Calculated properties

the aqueous equilibrium [Hf(OH)6]²⁻ + C3H4O4 ⇌ [Hf(C3H2O4)(OH)4]²⁻ + 2 H2O, ligand, in any protonation state: malonate; ωB97M-V/C-PCM//B3LYP-D4 with no outer waters (remark: not checked against measurements, and ωB97M-V/SMD's mean absolute error on binding constants is 8.1 log units); log Keq at 25 °C: 23.1
gas-phase reaction ZrCl(OH)3 → ZrCl(OH)2 + OH; CCSD(T)//PBE0-D3(BJ) (remark: not checked against measurements); enthalpy of bond dissociation at 298 K: 520.5 kJ/mol
gas-phase reaction NbF4(NH2) → NbF4 + NH2; ωB97M-V//PBE0-D3(BJ) (remark: not checked against measurements); enthalpy of bond dissociation at 298 K: 340.3 kJ/mol; reaction free energy at 298 K and 1 bar: 290 kJ/mol; reaction free energy at 500 K and 1 bar: 256 kJ/mol; reaction free energy at 700 K and 1 bar: 223 kJ/mol
a-Ga2O3, Ga atom (neighbours O at 1.86, 1.91, 1.92, 1.92 and 2.09 Å; nearest metal Ga at 2.85 Å; 3.89 Å from the defect) at an O vacancy (charge +1; the missing O was bonded to 3 Ga; nearest metals Ga at 1.6 Å, Ga at 2.8 Å, Ga at 2.9 Å, Ga at 3.2 Å and Ga at 3.3 Å); DFT-r2SCAN (remark: a learned potential made the glass; this form is never the stable one in HSE06); l = 0 component of the spin population in the atom's PAW augmentation sphere: 0.001 electrons; p contribution to the atom's net spin in its projector augmented-wave (PAW) sphere: 0.000 electrons; d component of the site-projected spin magnetisation (PAW sphere): 0.000 electrons